Calculated properties

At the r²SCAN level, HgVS2 (space group P2/c) shows a volume per atom of 21.2 Å³/atom.